Calculations on a Ga atom (bonded to 4 O; 3.01 Å from the defect) at interstitial H (charge -1; as H on metal; nearest metals Zn at 1.7 Å, Zn at 1.8 Å, Ga at 3.0 Å, Ga at 3.0 Å and Zn at 3.2 Å) in amorphous InGaZnO4 with HSE06 on r2SCAN geometries (remark: such values missed their lab check; a learned potential made the glass; usually not the lowest form at this charge) yield a ⁷¹Ga C_Q of -23.9 MHz.